{"compound": "amorphous SiO2 surface with an OH density of 4.1 nm⁻²", "system": "reaction O-H* + Ru(C6H6)(chd) → O-Ru(chd)(C6H6·H)* (Ru(C6H6)(chd) = (benzene)(1,3-cyclohexadiene)ruthenium), 1.45 nm² surface unit cell, gas-phase pressure of 10 Pa", "method": "transition-state theory on ωB97M-V//r²SCAN+rVV10", "remark": "r2SCAN+rVV10 missed its lab check on sticking probabilities; a lower path may exist; one patch of a glass that a learned potential made; the product can fall back, so it assumes a further step that takes 1 s; the slab has a lower form; with estimated vibrations", "log10(net TOF / s⁻¹) at 150 °C, without competing reactions": -15.1, "log10(net TOF / s⁻¹) at 250 °C, without competing reactions": -14.7, "log10(net TOF / s⁻¹) at 350 °C, without competing reactions": -14.8, "log10(net TOF / s⁻¹) at 450 °C, without competing reactions": -14.8}
{"compound": "monoclinic zirconia", "space_group": "No. 14", "system": "As_Zr, lowest-energy configuration for each charge state", "method": "DD-r²SCAN", "remark": "not checked against measurements", "lowest of the three principal elastic dipole components, charge -1, Fermi level pinned to the VBM (positive = lattice dilation) [eV]": 3.6, "intermediate principal double-force moment of the defect (elastic dipole, positive = expansive), charge -1, Fermi level at the top of the valence band [eV]": 7.4, "P1 in the -1 charge state for EF = Ev (elastic dipole principal values ordered P1 ≥ P2 ≥ P3, positive for dilatation of the crystal) [eV]": 12.3}
{"compound": "NbNiB2", "space_group": "Pnma", "system": "r2SCAN structure, axes b < a < c", "method": "PBEsol", "ballistic-limit conductance per cross-sectional area, current crossing the (111) plane [×10¹⁵ S/m²]": 0.355}
{"compound": "fully CH3-functionalized Si(111), one CH3 per top-layer atom", "system": "O atom (in H2O, which has no bond to the surface; bonded to 2 H) of reacted H2O2 (split into H2O (with no bond to the surface) and O (on Si)), θ = 0.87 nm⁻²", "method": "r²SCAN ΔSCF on r²SCAN+rVV10 geometries", "remark": "not checked against measurements; other products may be lower; less sure, as electrons probably drifted into a level that the hole pulls down", "ΔBE(O 1s) vs. O bonded to H and O in H2O2(g) [eV]": -2.89, "final-state (screening) part of the O 1s shift (relative to O bonded to H and O in gaseous H2O2) [eV]": -1.12}
{"compound": "H-covered 4H-SiC(000-1) with bilayer steps", "system": "reaction Al(CH3)3(g) + H* → Al(CH3)2* + CH4(g) (exchange with a surface group; the two bonds swap partners) at a surface Si atom at a step's edge, 2.62 nm² cell", "method": "transition-state theory on RPBE//r²SCAN+rVV10", "remark": "not checked against measurements", "log10 of the reaction rate per free site in s⁻¹ from the gas at 1 Torr and 1100 °C": -7.3, "log10 of the reaction rate per free site in s⁻¹ from the gas at 1 Torr and 1350 °C": -6.0, "log10 of the reaction rate per free site in s⁻¹ from the gas at 1 Torr and 1600 °C": -5.1}
{"compound": "amorphous HfO2 with 6.7 OH per nm²", "system": "reaction O-H* + AlMe3 → O-AlMe2* + CH4 (AlMe3 = trimethylaluminium), 1.19 nm² cell", "method": "r²SCAN+rVV10", "remark": "one patch of a glass that a learned potential made", "H–C separation at the saddle point for the bond that forms [angstrom]": 1.40, "Al–O separation at the saddle point for the bond that forms [angstrom]": 2.93, "dTS(O–H) of the bond cleaved in the reaction [angstrom]": 1.23, "dTS(Al–C) of the bond cleaved in the reaction [angstrom]": 2.14, "TS imaginary frequency (lower bound) [cm-1]": 962, "zero-point vibrational energy (ZPVE) correction to the transition-state energy vs separated reactants [eV]": -0.01}
{"compound": "amorphous In2O3", "system": "In atom (bonded to 5 O; 3.18 Å from the defect) at an O vacancy (charge +2; the missing O was bonded to 3 In; nearest metals In at 2.2 Å, In at 2.4 Å, In at 2.6 Å, In at 3.2 Å and In at 3.6 Å)", "method": "r2SCAN", "remark": "such values missed their lab check, which had only other elements; a learned potential made the glass", "C_Q(¹¹⁵In) [MHz]": 270, "EFG asymmetry parameter η": 0.48}
{"compound": "(10-14) facet of NiCl2", "system": "reaction Ni(OCH3)* + Cl* + CH3OH(g) → Ni(OCH3)2* + HCl(g) at a top Ni atom (originally bonded to 5 Cl), 1.44 nm² surface cell", "method": "HSE06-D3(BJ)//r²SCAN+rVV10", "remark": "not checked against measurements", "energy of reaction for ligand uptake [eV]": 0.59}
{"compound": "reaction CoH(CO)2(g) + e⁻ → Co(CO)2⁺(g) + H(g) + 2e⁻", "method": "B2GP-PLYP-D3(BJ)//ωB97X-D3(BJ)", "remark": "not checked against measurements", "thermodynamic threshold (T = 0 K) [eV]": 8.99}
{"compound": "an isolated pair of neutral Fe and Cs atoms", "system": "lowest electronic state found", "method": "scalar-relativistic r²SCAN", "HOMO eigenvalue at an interatomic distance of 1.3 Å [eV]": -4.57, "HOMO eigenvalue at an interatomic distance of 1.4 Å [eV]": -4.07, "HOMO eigenvalue at an interatomic distance of 1.5 Å [eV]": -3.65, "HOMO eigenvalue at an interatomic distance of 1.6 Å [eV]": -3.26, "HOMO eigenvalue at an interatomic distance of 1.8 Å [eV]": -2.77, "HOMO eigenvalue at an interatomic distance of 2 Å [eV]": -3.38}
{"compound": "gas-phase reaction TaF4(hmds) → TaF4 + hmds", "system": "hmds: bis(trimethylsilyl)amido", "method": "ωB97M-V//PBE0-D3(BJ)", "remark": "not checked against measurements", "bond dissociation enthalpy at 298 K [kJ mol⁻¹]": 438.4, "Gibbs free energy of reaction at 298 K and 1 bar [kJ mol⁻¹]": 370, "Gibbs free energy of reaction at 500 K and 1 bar [kJ mol⁻¹]": 323, "Gibbs free energy of reaction at 700 K and 1 bar [kJ mol⁻¹]": 277}
{"compound": "indium phosphide", "space_group": "No. 216", "system": "Tl_In at the ISF on the (111) plane, charge q = 0, vs. the same site in the bulk crystal", "method": "HSE06 on r²SCAN geometries (VASP)", "remark": "not checked against measurements", "site energy at 0.4 Å from the fault center toward the cation face (hexagonal stacking) [eV]": 0.008, "E_site (hexagonal stacking, 3.0 Å from the fault midplane toward the anion face) [eV]": 0.000}
{"compound": "Re(0001) with 3.8 Cl per nm² on its terrace", "system": "etch step *ReCl + *Cl → ReCl2(g) (the Re is an adatom, and takes Cl from the terrace), 1.05 nm² cell", "method": "rev-vdW-DF2//r²SCAN+rVV10", "remark": "not checked against measurements", "surface reaction energy before product desorption [eV]": -0.01, "reaction energy to the most stable adsorbed product state found [eV]": -0.08}
{"compound": "GaSb", "space_group": "F-43m", "system": "antiphase boundary on (110), with 10×10²⁰ free holes per cm³", "method": "PBEsol on r²SCAN geometries", "remark": "not checked against measurements", "fault energy per unit area [mJ/m²]": 149}
{"compound": "the gas-phase dissociation HfF4(NH3)⁺ (in loosely held pieces) → HfF3(NH3) + F⁺", "method": "ωB97M-V//ωB97X-D3(BJ)", "remark": "not checked against measurements", "dissociation energy at 0 K [eV]": 13.96}
{"compound": "grain boundary diffusion of O along the Σ5 (310)[001] symmetric tilt grain boundary in fcc Rh", "method": "r2SCAN", "remark": "this method missed its lab check", "activation energy for diffusion along [001] (including any defect formation energy) [eV]": 0.69, "activation energy for diffusion along [1-30] (including any defect formation energy) [eV]": 0.71, "minimum activation energy over directions, referenced to bulk diffusion [eV]": -0.84, "activation energy of the triple product sδD_gb minus that of bulk diffusion (easiest direction) [eV]": -2.18}